First-principles data

surface reaction MoCl5_ads → MoCl4_ads + Cl_ads on Mo(110) with 6.2 × 10¹⁴ cm⁻² of preadsorbed O, periodic surface cell of 1.12 square nanometres / r2SCAN+rVV10//rev-vdW-DF2 (remark: the same calculation in rev-vdW-DF2 missed its lab check on clean surfaces' barriers; the layer rearranges into a higher form than its reference, and a lower one may exist; it may split as it lands; the saddle has no imaginary mode on a rigid slab) / transition-state energy relative to the adsorbed reactant: 0.06 eV
reaction cyclo[C(CH3)CH2CH2CHCH]* → MeCpH* + H* on Pt(111), MeCpH: 1-methylcyclopentadiene / RPBE//rev-vdW-DF2 / transition-state energy relative to the adsorbed reactant: 0.86 eV
reaction Ru(chd)(CO)3* → Ru(chd)(CO)2* + CO* on Ru(0001) precovered with 5.0 O per nm², 1.59 nm² cell, chd: 1,3-cyclohexadiene / rev-vdW-DF2 (remark: this method missed its lab check on clean surfaces' barriers) / transition-state energy relative to the adsorbed reactant: 0.20 eV / transition-state energy referenced to the vapor-phase reactant: -2.80 eV / transition-state destabilization relative to the clean surface, both energies referenced to the gas (positive = less stable): 0.73 eV
SiHCl* ⟶ SiH* + Cl* at the Si-terminated (011) facet of PtSi (lattice constants b < a < c) / r2SCAN+rVV10//rev-vdW-DF2 (remark: the same calculation in rev-vdW-DF2 missed its lab check) / transition-state energy relative to the adsorbed reactant: 0.42 eV
surface reaction CH3CH(C)NCHCNC(CH2)CH2_ads → CH3CH(C)NCHCNC(CH)CH2_ads + H_ads on single-crystal Ni(111) / RPBE//rev-vdW-DF2 / transition-state energy relative to the adsorbed reactant: 1.30 eV
elementary step *EtCp → *cyclo[C(CHCH3)CHCHCHCH] + *H over Rh(111) / rev-vdW-DF2 (remark: this method missed its lab check) / transition-state energy relative to the adsorbed reactant: 0.34 eV
the reaction cyclo[CH2CH2CH2CH2CH2]* → cyclo[CH2CH2CH2CH2CH]* + H* on Ni-terminated δ-Ni2Si(100) (axes b < a < c) / r2SCAN+rVV10//rev-vdW-DF2 (remark: the same calculation in rev-vdW-DF2 missed its lab check) / transition-state energy relative to the adsorbed reactant: 0.82 eV / transition-state energy referenced to the vapor-phase reactant: 0.02 eV
the reaction CH3NH2* → CH3NH* + H* on Ni/Si-terminated NiSi(010) (axes b < a < c) / RPBE//rev-vdW-DF2 / transition-state energy relative to the adsorbed reactant: 0.77 eV / transition-state energy referenced to the vapor-phase reactant: 0.03 eV
the reaction CH3CH(CH3)O* → CH3C(CH3)O* + H* on Al-terminated Al3Ti(110) / r2SCAN+rVV10//rev-vdW-DF2 (remark: the same calculation in rev-vdW-DF2 missed its lab check) / transition-state energy relative to the adsorbed reactant: 1.72 eV
the reaction Al(N(CH3)2)3Cl* → Al(N(CH3)2)3* + Cl* on Al/Co-terminated CoAl(110) / r2SCAN+rVV10//rev-vdW-DF2 (remark: the same calculation in rev-vdW-DF2 missed its lab check; the slab's lower magnetic state isn't used) / transition-state energy relative to the adsorbed reactant: 0.43 eV
CH3OH* ⟶ CH2OH* + H* at the Al-terminated (110) facet of γ-phase TiAl / RPBE//rev-vdW-DF2 / transition-state energy relative to the adsorbed reactant: 1.81 eV / transition-state energy referenced to the vapor-phase reactant: 1.51 eV
the reaction HCHO* → CH2* + O* on Ir(111) precovered with 13.6 F per nm², 1.03 nm² cell / r2SCAN+rVV10//rev-vdW-DF2 (remark: the same calculation in rev-vdW-DF2 missed its lab check on clean surfaces' barriers; the barrier may be too high, as the path starts above the reactants' lowest state) / transition-state energy relative to the adsorbed reactant: 1.68 eV / reverse activation energy relative to the separately adsorbed products: 0.24 eV